{"formula": "amorphous SiO2 with 1.4 free OH per nm²", "case": "reaction Si(tfac)4* + 4 H* (on O) → Si vacancy holding 4 H + Si(tfac)4(g) (tfac = trifluoroacetylacetonate) at a top Si atom (originally bonded to 4 O), 1.45 nm² cell", "xc": "RPBE//r2SCAN+rVV10", "remark": "not checked against measurements; a state may be metastable; another Si also takes a fifth neighbour, which the equation doesn't show; crowded by its periodic images; one patch of a glass that a learned potential made; the site is in a strained three-membered ring; the surface is metastable, as it has a lower form", "desorption energy of the etch product [eV]": 0.14}
{"formula": "surface reaction HCOOH* → COOH* + H* over Rh(111) in the presence of 1.3 adsorbed acac groups per nm²", "case": "1.57 nm² cell, acac: acetylacetonate", "xc": "r2SCAN+rVV10//rev-vdW-DF2", "remark": "the same calculation in rev-vdW-DF2 missed its lab check on clean surfaces' barriers; any barrier to entering the layer is left out; the slab's lower magnetic state isn't used", "energy of the transition state relative to the gas-phase reactant [eV]": -0.63}